the reaction SiHF2* → SiHF* + F* on Ni-terminated δ-Ni2Si(100) (axes b < a < c) by harmonic transition-state theory on RPBE//rev-vdW-DF2 => log10 k_fwd (s⁻¹) at 200 °C 0.2, log10 k_fwd (s⁻¹) at 300 °C 2.4, log10 k_fwd (s⁻¹) at 400 °C 3.9, log10 of the reverse rate constant in s⁻¹ at 300 °C, per site at unit coverages 8.9
gaseous CH3N(CH3)CHO by PBE0-D3(BJ) => shortest C-H distance 1.090 angstrom, length of the longest C-H bond 1.10 angstrom, shortest C-N distance 1.350 angstrom, length of the longest C-N bond 1.44 angstrom, distance between bonded C and O atoms 1.21 angstrom
AlMe2Cl adsorbed on β-Si3N4(0001) with 6.0 F and 6.0 NH per nm², coverage 0.67 per nm², intact by RPBE-D3//r2SCAN+rVV10 (remark: not checked against measurements) => E_ad with ½ E([AlMe2Cl]2) as the gas-phase reference -0.15 eV
the third transition state in the aqueous cleavage of the Si-N bond of Si(OH)3-NH2 (a cluster model of silicon nitride) by water (helped by NH4⁺), 3 further explicit waters, etchant at 1 mol/L, associative path; at this point: Si-N breaks by B3LYP-D4/C-PCM => Si–N distance to the leaving group 2.409 angstrom, imaginary frequency (absolute value) 180 1/cm
amorphous SiO2 with 4.1 OH/nm², tetraisopropoxohafnium adsorbed on a full inhibitor layer of (dimethylamino)trimethylsilane (bound by SiMe3(NMe2) + H* → SiC3H9* + C2H7N; 2.8 per nm²), less one molecule per cell,, 1.45 nm² cell by HSE06-D3(BJ)//r2SCAN+rVV10 (remark: not checked against measurements; crowded by its periodic images; one patch of a glass that a learned potential made; the slab has a lower form) => non-dissociative adsorption energy (negative if bound) -0.96 eV
monoclinic hafnium(IV) oxide (P21/c), P substituting for O (P_O), charge +2, spin 1/2, on the O site with 3 Hf at a mean 2.08 Å, about C1 symmetry, nucleus: O with 4 Hf at 2.12 to 2.28 Å, 2.77 Å from the atom with the most spin by DD-PBE0 on HSE06 geometries (remark: this charge is never the stable one) => isotropic part of the ¹⁷O hyperfine tensor -17.4 MHz, b(¹⁷O) in A∥ = a + 2b -5.66 MHz, electric quadrupole interaction constant eQV_zz/h of O-17 0.62 MHz, net spin within the atom's Voronoi cell 0.042 electrons
TiN(111), with a full layer of O in the places of the next N, and H on one O in three, surface O atom (bonded to H and 3 Ti; donating an H bond to N; level with the adsorbate-free surface's top heavy atom) beside reacted N2O (split into N2 (with no bond to the surface) and O (on Ti)), coverage 1.08 per nm² by PBEsol ΔSCF on r2SCAN+rVV10 geometries (remark: its lab check passed, but had no case like this; an idealized termination; other products may be lower) => binding energy E_b of the oxygen 1s level with respect to the Fermi energy after calibration to one experimental line 532.42 eV
MoI* + * → Mo* + I* on Mo(321), with * a surface site by rev-vdW-DF2 => stretched Mo-I bond length in the TS geometry (bond breaking) 4.21 angstrom, ν‡ (magnitude of the imaginary frequency, fixed slab) 24 1/cm, net adsorbate charge at the transition state from Bader analysis -0.55 e, ΔZPE‡ (forward) -0.01 eV